crystal; symmetry; system; functional; areal ballistic conductance for transport normal to the (0001) plane [×10¹⁵ S/m²]; areal ballistic conductance for transport normal to the (101̄0) plane [×10¹⁵ S/m²]; areal ballistic conductance for transport normal to the (112̄0) plane [×10¹⁵ S/m²]; areal ballistic conductance for transport normal to the (101̄1) plane [×10¹⁵ S/m²]
Ga₃Pt₂; P3̄m1; after r2SCAN structural relaxation; r²SCAN; 0.353; 0.535; 0.524; 0.493